Calculated properties

With rev-vdW-DF2, we obtain for dissociation of adsorbed cyclo[CH₂CHCHCHCHCHCHCH] into cyclo[CCHCH₂CHCHCHCHCH]* and H* on Rh(100) (remark: this method missed its lab check) an E_a from the adsorbed reactant of 0.68 eV.
With r²SCAN+rVV10//rev-vdW-DF2, we obtain for the fragmentation of adsorbed SiH₃CH₃ into adsorbed SiH₂CH₃ and one hydrogen adatom on the Si-terminated (111) face of C54 TiSi₂ precovered with bromine at an areal density of 8.8 atoms/nm² (1.36 nm² cell) (remark: the same calculation in rev-vdW-DF2 missed its lab check on clean surfaces' barriers; the surface itself rearranges; an adsorbed state may be short-lived; the layer has a lower arrangement that the search missed; the search may have missed a lower arrangement of the layer; may include a further rebuilding of the surface; the layer is metastable) an E_a from the adsorbed reactant of 1.06 eV.
With r²SCAN+rVV10//rev-vdW-DF2, we obtain for the cyclopentadienyl detachment step on Al–Ru-terminated RuAl(110) (Al(CH₃CH(CH₂)CH₃)2(Cp)* → Al(CH₃CH(CH₂)CH₃)2* + (Cp)*) (remark: the same calculation in rev-vdW-DF2 missed its lab check; an adsorbate's ring lies on the surface, and has nearly left its metal; the slab's lower magnetic state isn't used) an E_a from the adsorbed reactant of 0.45 eV.
Calculations on the conversion of adsorbed N₂H₄ to adsorbed NH₂NH plus adsorbed hydrogen on Ru(10-15) covered beforehand by 1.2 DMPD per nm² (1.69 nm² cell, dmpd: 2,4-dimethylpentadienyl) with rev-vdW-DF2 (remark: this method missed its lab check on clean surfaces' barriers) yield an E_a from the adsorbed reactant of 0.56 eV and a reverse reaction barrier with respect to separately adsorbed products of 1.22 eV.
With rev-vdW-DF2, we obtain for Br transfer to the surface (MoO₂Br₂* → MoO₂Br* + Br*) on the Si-terminated Mo₃Si(110) slab with a preadsorbed O layer of 11.8 atoms nm⁻² (1.35 nm² cell) (remark: this method missed its lab check on clean surfaces' barriers; the surface itself rearranges; the layer rearranges into a higher form than its reference, and a lower one may exist; the layer has a lower arrangement that the search missed; the saddle has no imaginary mode on a rigid slab) an E_a from the adsorbed reactant of 0.35 eV.
With rev-vdW-DF2, we obtain for the reaction Mo(CH2CHCH2)Cp(CO)2* → Mo(CH2CHCH2)Cp(CO)* + CO* on Mo(110) precovered with 4.6 NH per nm² (1.75 nm² cell) (remark: this method missed its lab check on clean surfaces' barriers; the barrier may be too high, as the path starts above the reactants' lowest state) an E_a from the adsorbed reactant of 0.67 eV, a transition-state energy relative to the gas-phase reactant of -4.10 eV and a ΔE_TS relative to the clean surface (gas-phase reference for both) of 0.69 eV.
With rev-vdW-DF2, we obtain for the elementary step cyclo[CH₂CH₂CH₂CHCH]* → cyclo[CH₂CH₂CHCHCH]* + H* on ZrSi₂(021) with Si termination (lattice setting c < a < b) (remark: this method missed its lab check) an E_a from the adsorbed reactant of 1.09 eV and a transition-state energy relative to the gas-phase reactant of -0.23 eV.
With optB88-vdW//rev-vdW-DF2, we obtain for the reaction Ni(CH₂CHCH₂)₂* → Ni(CH₂CHCH₂)(CH₂CCH₂)* + H* on Ni-terminated δ-Ni₂Si(100) (axes b < a < c) precovered with 6.7 CH₃ per nm² (1.05 nm² cell) (remark: the same calculation in rev-vdW-DF2 missed its lab check on clean surfaces' barriers; the layer rearranges into a higher form than its reference, and a lower one may exist) an E_a from the adsorbed reactant of 1.18 eV and a transition-state energy relative to the gas-phase reactant of 0.52 eV.
Calculations on SiH₃Br* → SiH₃* + Br* on the Mo/Si-terminated (110) surface of tetragonal MoSi₂ with rev-vdW-DF2 (remark: this method missed its lab check; it probably has a faster way to split) yield an E_a from the adsorbed reactant of 0.08 eV and a transition-state energy relative to the gas-phase reactant of -1.71 eV.
With rev-vdW-DF2, we obtain for the surface reaction *HCl → *Cl + *H on the Ir(111) surface already carrying 7.8 chlorine atoms per nm² (1.03 nm² cell) (remark: this method missed its lab check on clean surfaces' barriers; the search may have missed a lower arrangement of the layer) an E_a from the adsorbed reactant of 0.64 eV, a reverse reaction barrier with respect to separately adsorbed products of 0.64 eV and a transition-state energy relative to the gas-phase reactant of 0.42 eV.
Calculations on the reaction SiH2I2* → SiH2I* + I* on Si-terminated MnP-type RhSi(011) (axes b < a < c) precovered with 10.1 F per nm² (1.58 nm² cell) with RPBE//rev-vdW-DF2 (remark: the surface itself rearranges; the layer rearranges into a lower form than its reference; the layer has a lower arrangement that the search missed; the barrier may be too high, as the path starts above the reactants' lowest state; counts from the reactant's rearranged layer; the top may be too high, as its layer is in a higher form than the reactant's; may include a further rebuilding of the surface) yield an E_a from the adsorbed reactant of 4.18 eV.
Calculations on the reaction CH3CH2CH2C* → CH3CH2CHC* + H* on Co/Si-terminated CoSi2(110) with rev-vdW-DF2 (remark: this method missed its lab check) yield an E_a from the adsorbed reactant of 0.84 eV.